initially bare Ge(100), with buckled dimers (p(2×2)), after adsorbing 12.5 Cl per nm², removal of one surface atom as GeCl2(g), 1.28 nm² cell / rev-vdW-DF2//r2SCAN+rVV10 (remark: not checked against measurements; a rebuilt layer, which a real surface needn't reach; an upper bound) / energy required for removal at the least strongly held site found, any ligands being taken from the surface 1.35 eV
dried amorphous SiO2, with strained, exposed Si and 1.4 free OH per nm², C atom (bonded to H, O and C) of intact adsorbed butanal, coverage 0.69 per nm² / HSE06 ΔSCF on r2SCAN+rVV10 geometries (remark: its lab check passed, but had no case like this; one small patch, and a learned potential made the glass; the surface is metastable, as it has a lower form; at best metastable, as a reacted form is lower; less sure, as electrons probably drifted into a level that the hole pulls down) / C 1s binding energy (referenced to the vacuum level of the adsorbate-free surface, calibrated to one measured line) 295.03 eV
clean copper (111) surface, reaction HfCp(NMe2)3 → C11H22HfN3* + H* (by C-H scission; HfCp(NMe2)3 = (cyclopentadienyl)tris(dimethylamido)hafnium) at a full inhibitor layer of trichloro(propyl)silane (bound by Si(nPr)Cl3 → SiC3H7Cl2* + Cl*; 2.0 per nm²), at a gas pressure of 10 Pa, in a 1.48 nm² simulation cell / transition-state theory on optB88-vdW//r2SCAN+rVV10 (remark: not checked against measurements; a product has no bond to the surface, and might desorb; the inhibitors move aside, over an unknown barrier; with estimated vibrations) / log10 of the rate constant of the reverse reaction in s⁻¹ at 250 °C 8.5
c-BN, As_B, defect charge of +2 / r2SCAN / on-site IFC of As (isotropic) 54.1 eV/Å²
otherwise H-passivated Si(110) surface, reaction SiCl4(g) → SiCl3* + Cl* (dissociative adsorption) at two bonded surface atoms (bare Si and bare Si), 1.25 nm² surface cell / rev-vdW-DF2//r2SCAN+rVV10 (remark: r2SCAN+rVV10 missed its lab check on barriers) / activation barrier relative to the adsorbed state 0.35 eV / energy of the transition state above the separated reactants -0.01 eV / reverse barrier 2.11 eV / effective energy barrier (largest climb from any state to any later state on the path) 0.35 eV
gas-phase ion-pair formation e⁻ + AlMe2(NMe3) → AlMe(NMe3)⁺ + CH3⁻ + e⁻ / CCSD(T)//ωB97X-D3(BJ) (remark: not checked against measurements) / 0 K thermochemical threshold energy 8.28 eV
clean Si(001)-2×1, with one C atom just under the site, reaction Si2H6(g) → Si2H5* + H* (dissociative adsorption) at the two atoms of one dimer (bare Si and bare Si), 2.36 nm² cell / RPBE//r2SCAN+rVV10 (remark: not checked against measurements) / adsorption energy before reaction (negative if bound) 0.17 eV / energy change on going from the separated reactants to the product -1.72 eV
H3PO4-aided reaction of Si(NH2)2(OH)-NHSiH3 (SiN cluster model) with liquid water to break the Si-N bond, 3 additional explicit water molecules, 1 M etchant, associative mechanism / ωB97M-V/SMD//B3LYP-D4 (remark: this method missed its lab check; probably overstates the barrier, as another protonated group would leave first; ωB97M-V's Si-N barriers are far below those from measured etch rates) / gas-phase electronic contribution to ΔG‡ at 25 °C 218.9 kJ/mol / implicit-solvent correction to the activation free energy at 25 °C -182.3 kJ/mol / ΔZPVE term in ΔG‡ (25 °C) 5.3 kJ/mol / thermal enthalpy correction to ΔG‡ (excluding ZPE) at 25 °C -5.1 kJ/mol / −TΔS‡ at 25 °C 10.8 kJ/mol
pair of neutral S and Rh atoms in vacuum, zero of energy at infinitely separated atoms, lowest electronic state obtained / scalar-relativistic PBE0 (remark: not checked against measurements) / pair interaction energy at an interatomic distance of 0.25 Å 7770.5 eV / pair interaction energy at an interatomic distance of 0.3 Å 5139.2 eV / pair interaction energy at an interatomic distance of 0.35 Å 3576.8 eV / pair interaction energy at an interatomic distance of 0.4 Å 2505.1 eV / pair interaction energy at an interatomic distance of 0.45 Å 1788.9 eV / pair interaction energy at an interatomic distance of 0.5 Å 1312.0 eV
zinc blende GaN with Sr on 8.33% of the cation sites and Ti on 8.33% of the cation sites, stress-free, one quasi-random Ga40Sr4Ti4N48 cell / r2SCAN+rVV10 / Bader charge of Ga (average) 1.63 e / Bader charge of Ti (average) 2.02 e / Bader charge of Sr (average) 1.44 e / Bader charge of N (average) -1.65 e
pair of neutral K and Rb atoms in vacuum, lowest electronic state found, unrestricted calculation / scalar-relativistic r2SCAN / number of spin-up minus spin-down electrons with the atoms 1.3 Å apart 0.00 / number of spin-up minus spin-down electrons with the atoms 1.4 Å apart 0.00 / number of spin-up minus spin-down electrons with the atoms 1.5 Å apart 0.00 / number of spin-up minus spin-down electrons with the atoms 1.6 Å apart 0.00 / number of spin-up minus spin-down electrons with the atoms 1.8 Å apart 0.00 / number of spin-up minus spin-down electrons with the atoms 2 Å apart 0.00
non-crystalline Ga-Zn oxide of metal composition Ga:Zn = 1:2, Zn atom (bonded to 3 O and 1 H; to 4 O without the defect; 1.75 Å from the defect) at an O vacancy holding one H (charge +1; as H on metal; the missing O was bonded to 4 Zn; nearest metals Zn at 1.8 Å, Zn at 2.0 Å, Zn at 2.5 Å, Zn at 3.0 Å and Ga at 3.0 Å) / HSE06 on r2SCAN geometries (remark: such values missed their lab check; a learned potential made the glass) / ⁶⁷Zn quadrupole coupling constant (C_Q) 5.5 MHz
second transition state in the aqueous cleavage of the Si-O bond of Si(OH)F2-OSi(OH)3 (a cluster model of SiO2) by acid hydrolysis with H3O⁺, 3 further explicit waters, etchant at 1 mol/L, associative path; at this point: H transfer / ωB97M-V/SMD//B3LYP-D4 / WBI of the Si–O bond to the leaving group 0.44 / IAO atomic charge at the Si centre 2.01 e / partial charge on the leaving oxygen from intrinsic atomic orbital analysis -0.90 e
C (Fd-3m, cubic), intrinsic stacking fault on (111), εxx = εyy = +2%, with x and y in the plane / r2SCAN (remark: not checked against measurements) / fault energy per unit area 410 mJ/m²
SiO2 on Si(111), Si atom (bonded to 1 H at 1.48 Å, 2 O at 1.64 to 1.65 Å and 1 Si at 2.34 Å; 1.4 Å into the amorphous SiO2 from the interface) in a stack / HSE06 ΔSCF (remark: atoms' shifts narrowly missed their lab check; one small model of the interface; the frozen core made Si's shifts 12% too large in test molecules; includes this model's interface dipole) / Si 2p CLS vs. mean BE inside the Si 2.08 eV
TiN(111), with a full layer of O in the places of the next N, and H on one O in three, reaction O-H* + Hf(NMe2)4 → O-Hf(NMe2)3* + HNMe2 (Hf(NMe2)4 = tetrakis(dimethylamido)hafnium) at a full inhibitor layer of trimethoxy(propyl)silane (bound by Si(nPr)(OMe)3 + H* → SiC5H13O2* + CH4O; 1.8 per nm²), less one molecule per cell,, 1.62 nm² cell, gas at 10 Pa / transition-state theory on r2SCAN+rVV10 (remark: not checked against measurements; an upper limit; other bonds change too; with estimated vibrations) / lg(r_net / s⁻¹) per site, competing pathways excluded, T = 150 °C 4.1 / lg(r_net / s⁻¹) per site, competing pathways excluded, T = 250 °C 4.1 / lg(r_net / s⁻¹) per site, competing pathways excluded, T = 350 °C 4.0
Ir (Fm-3m), step along [011] on the (100) surface, unreconstructed, one layer high, from the vicinal (3 -1 1) surface with terraces 4.1 Å wide / PBEsol / E_step(unrelaxed) − E_step(relaxed) per step period 78 meV / number of extra broken bonds per step period relative to the terraces (3.25 Å cutoff) 1 / unit cell length along the step edge 2.71 angstrom / height of the surface step 1.92 angstrom
bare Ag(111) substrate, ordered monolayer of the carboxylic acid C19H38O2 (R-COOH → RCOO* + ½ H2, R = octadecyl), surface density 5.56 molecules per nm², 2 in each cell / rev-vdW-DF2 (remark: not checked against measurements) / average reaction energy per adsorbate (uncoated surface and gas as reference, negative = favourable) -1.72 eV / area-normalised energy of reaction between the uncoated substrate and the vapour (negative when exothermic) -9.6 eV/nm² / work function Φ of the uncoated substrate 4.77 eV
Zn(CH3CH)(C2H5) + H2 abstraction channel of the gas-phase H + Zn(C2H5)2 reaction / ωB97X-D3(BJ) / 298 K reaction entropy at 1 bar 32.9 J/(mol K) / vibrational zero-point term in ΔrH -8.5 kJ/mol
ZnS (P6_3mc, hexagonal), inversion domain boundary of the type IDB* on (10-10), after in-plane rigid-body translation from the ideal structure, repeat period 30 Å / TASK on r2SCAN geometries (remark: not checked against measurements; a shift away from the gap comes only from the repetition) / calculated decrease in band gap -0.020 eV / valence band maximum relative to that of the perfect crystal 0.000 eV / ΔEc relative to the perfect crystal (positive = higher in energy) 0.020 eV
bare Ru(0001) versus amorphous TiO2 with 4.1 OH per nm², initial uptake of (2,4-dimethylpentadienyl)(ethylcyclopentadienyl)ruthenium with no inhibitor, precursor at 10 Pa / transition-state theory on rev-vdW-DF2//r2SCAN+rVV10 (no better than guessing on published processes) (remark: this method missed its lab check on sticking probabilities; first steps on ideal surfaces, not a film's selectivity; one patch of a glass that a learned potential made; this approach missed its lab check on selectivity; uptake on Ru(0001) may be too high; uptake on TiO2 may be too low) / log10[uptake rate on Ru(0001) / uptake rate on TiO2] at 250 °C 5.4 / log10[uptake rate on Ru(0001) / uptake rate on TiO2] at 350 °C 4.5
short-circuited W(111)/wurtzite AlN(0001)/W(111) capacitor, film: 8 cation layers, single domain, electrodes: BCC W strained to film, interfaces: abrupt / PBEsol with a finer k-mesh on r2SCAN+rVV10 geometries (remark: the same calculation in r2SCAN+rVV10 missed its lab check; includes any change in the interface's bonding) / electron barrier change ΔΦn upon polarization switching (away from the electrode minus toward it) 0.21 eV
hydroxylated m-ZrO2(-111) with 4.5 × 10¹⁴ bridging OH/cm², reaction Zr(NMe2)4 → Zr(NMe2)3* + NMe2* (Zr(NMe2)4 = tetrakis(dimethylamido)zirconium) at a full inhibitor layer of bis(dimethylamino)dimethylsilane (bound by SiMe2(NMe2)2 + H* → SiC4H12N* + C2H7N; 2.3 per nm²), at a gas pressure of 10 Pa, in a 1.33 nm² simulation cell / transition-state theory on r2SCAN+rVV10 (remark: not checked against measurements; from a constrained structure, not a true saddle; the reference layer relaxed to a lower form; with estimated vibrations) / log10 of the pre-exponential factor for the reaction from the adsorbed state in s⁻¹ at 250 °C 6.8 / log10(k/s⁻¹) from the adsorbed state at 250 °C -43.9
amorphous Si3N4 with surface densities of 4.3 NH2 and 4.3 NH per nm², Mo(C6H6)2 adsorbed on a full inhibitor layer of acetic acid (bound by AcOH + NH2* → C2H3O2* + NH3; 4.3 per nm²), less one molecule per cell,, 1.16 nm² supercell / transition-state theory on r2SCAN+rVV10 (remark: not checked against measurements; a structure isn't fully relaxed; one patch of a glass that a learned potential made; the slab has a lower form; with estimated vibrations) / Arrhenius E_des for intact molecular desorption at 250 °C 0.71 eV / lg(A/s⁻¹) for desorption of the undissociated molecule, T = 250 °C 16.4 / log10(k_des/s⁻¹) for molecular desorption at 150 °C 7.9 / log10(k_des/s⁻¹) for molecular desorption at 250 °C 9.6 / log10(k_des/s⁻¹) for molecular desorption at 350 °C 10.7